DFT results

PtSeTe (P21/m), (010) surface, 9.8 Å film | PBEsol | mean nearest-neighbor separation 2.499 Å | slab thickness d between the centres of the outermost atoms 7.925 Å | shortest interatomic distance 2.412 Å
Cu8In (I4/mmm), (100) surface, 11.6 Å film | r²SCAN | mean nearest-neighbor separation 2.468 Å | slab thickness d between the centres of the outermost atoms 10.09 Å | shortest interatomic distance 2.379 Å
WMoSe2Te2 (Cm, #8), two-dimensional structure, thickness of 3 layers | HSE06+D3 | mean nearest-neighbor separation 2.573 Å | thickness t measured between outermost atomic centres 17.55 Å | mean interlayer distance 6.958 Å
Ru2Ir2Co(11-20) surface (R3m, #160), 9.3 Å slab | PBEsol | mean nearest-neighbor separation 2.529 Å | slab thickness d between the centres of the outermost atoms 7.822 Å | shortest interatomic distance 2.386 Å
CaIrO3, (001) film, about 10 Å thick, with S for the outermost O | PBEsol | mean nearest-neighbor separation 2.049 Å | thickness t measured between outermost atomic centres 12.13 Å | distance from a substituent to the closest unsubstituted atom of the slab 2.166 Å
LaPd2Au(001) surface (Pmma, #51), 6.8 Å slab | r²SCAN | mean nearest-neighbor separation 2.763 Å | slab thickness d between the centres of the outermost atoms 5.028 Å | shortest interatomic distance 2.702 Å
LiRaAgAs2(100) surface (I-4m2, #119), 9.2 Å slab | r²SCAN | mean nearest-neighbor separation 2.747 Å | slab thickness d between the centres of the outermost atoms 7.580 Å | shortest interatomic distance 2.511 Å
Co2PdNi2(001) surface (I4/mmm, #139), 8.8 Å slab | PBEsol | mean nearest-neighbor separation 2.407 Å | slab thickness d between the centres of the outermost atoms 6.992 Å | shortest interatomic distance 2.376 Å
Sc4CoNi3(110) surface (P4/mmm, #123), 4.4 Å slab | PBEsol | mean nearest-neighbor separation 2.449 Å | slab thickness d between the centres of the outermost atoms 2.356 Å | shortest interatomic distance 2.420 Å
CoPt2Cu4(100) surface (Immm, #71), 5.3 Å slab | r²SCAN | mean nearest-neighbor separation 2.496 Å | slab thickness d between the centres of the outermost atoms 3.962 Å | shortest interatomic distance 2.449 Å
PbClBr(010) surface (Pnma, #62), 9.1 Å slab | r²SCAN | mean nearest-neighbor separation 2.808 Å | slab thickness d between the centres of the outermost atoms 7.865 Å | shortest interatomic distance 2.698 Å
LaNb2Al4(100) surface (I4/mmm, #139), 3.5 Å slab | r²SCAN | mean nearest-neighbor separation 2.678 Å | slab thickness d between the centres of the outermost atoms 2.665 Å | shortest interatomic distance 2.373 Å